## a C vacancy near the interface of nitrided SiO2 on the polar faces of 4H-SiC, 3.8 Å into the 4H-SiC from interface 1, the Si face, (0001), of 4H-SiC against nitrided SiO2, at a site bonded to 4 Si
HSE06 results
remark: one site in one model
net magnetic moment (spin only) in charge state 0: 0.00 μB
shortest Si–Si internuclear distance across the vacancy with defect charge q = 0: 2.71 angstrom

## an O vacancy with added S near the interface of amorphous SiO2 on amorphous InGaZnO4, 6.4 Å into the amorphous InGaZnO4 from interface 1
HSE06 results
remark: one site in one model
net magnetic moment (spin only) in charge state +4: 0.00 μB
shortest bond distance from the S atom, to a neighbouring O, charge state +4: 1.549 angstrom
IAO partial charge on S (charge state +4): 1.09 e